When a Zn atom (bonded to 4 O; 3.34 Å from the defect) at interstitial H (charge -1; as H on metal; nearest metals Zn at 1.7 Å, Ga at 1.8 Å, Ga at 3.0 Å, Zn at 3.3 Å and Ga at 3.3 Å) in a-InGaZnO₄ (cooling rate 3 K/ps) is calculated with DFT-r2SCAN (remark: such values missed their lab check; a learned potential made the glass; usually not the lowest form at this charge; includes a lasting rearrangement of the glass), the nuclear quadrupole coupling constant C_Q of ⁶⁷Zn is 22.9 MHz and the asymmetry η_Q of the quadrupole coupling tensor is 0.63.